According to r²SCAN ΔSCF, an In atom (neighbours O at 2.09, 2.13, 2.15, 2.24, 2.25 and 2.26 Å; nearest metal Ga at 2.89 Å; 2.22 Å from the defect) at an O vacancy (charge +2; the missing O was bonded to 3 In; nearest metals In at 2.2 Å, In at 2.3 Å, In at 2.4 Å, Zn at 2.8 Å and Ga at 3.4 Å) in amorphous InGaZnO4 cooled from the melt at 3 K/ps (remark: not checked against measurements; a learned potential made the glass; includes a lasting rearrangement of the glass; without the cell's charged background, about 0.2 eV higher per unit of positive charge) has an indium 3d core-level binding energy minus its mean value in the film without defects of -0.02 eV. At the LAK ΔSCF on r²SCAN geometries level, an In atom (neighbours O at 2.14, 2.14, 2.18, 2.23, 2.30 and 2.55 Å; nearest metal Ga at 3.12 Å) in amorphous indium gallium oxide with an atomic In:Ga ratio of 2:1 (no defects, quench #1) (remark: not checked against measurements; a learned potential made the glass) shows an indium 3d core-level binding energy minus its mean value in the film without defects of -0.06 eV. According to PBEsol ΔSCF on r²SCAN geometries, the C–F complex (C_O–F_O) in bixbyite indium oxide (charge +1, atom: In with 4 O at 2.16 to 2.26 Å, 1 C at 2.20 Å and 1 F at 2.44 Å, 2.2 Å from the defect) (remark: such values missed their lab check, which had only other elements) has an In 3d binding energy shift with respect to the corresponding site in the pristine bulk of 0.06 eV and an In 3d XPS chemical shift vs. the mean of all indium sites in the defect-free crystal of 0.03 eV. At the LAK ΔSCF on r²SCAN geometries level, an In atom (with a share of the trapped electrons; neighbours O at 2.14, 2.21 and 2.26 Å; nearest metal Ga at 3.13 Å; 1.3 Å from the defect) at an O vacancy (charge 0; the missing O was bonded to 2 In and 1 Zn; nearest metals In at 1.3 Å, In at 2.2 Å, Zn at 2.8 Å, Ga at 3.2 Å and In at 3.5 Å) in amorphous indium gallium zinc oxide with an atomic ratio of In:Ga:Zn = 3:1:1 (remark: not checked against measurements; a learned potential made the glass; includes a lasting rearrangement of the glass) shows an indium 3d core-level binding energy minus its mean value in the film without defects of -0.18 eV. According to LAK ΔSCF on r²SCAN geometries, an In atom (with a share of the trapped electrons; neighbours O at 2.09, 2.18, 2.24 and 2.38 Å; nearest metal In at 2.80 Å; 2.05 Å from the defect) at an O vacancy holding one H (charge -1; as H on metal; the missing O was bonded to 3 In; nearest metals In at 2.1 Å, In at 2.1 Å, In at 2.3 Å, In at 3.5 Å and Zn at 3.5 Å) in amorphous indium zinc oxide with an atomic In:Zn ratio of 1:5 (remark: not checked against measurements; a learned potential made the glass; it may ionize in a larger cell; metals trap two of the electrons, and in HSE06 such forms are almost never as stable as charge +1; without the cell's charged background, about 0.2 eV higher per unit of positive charge) has an indium 3d core-level binding energy minus its mean value in the film without defects of -0.61 eV.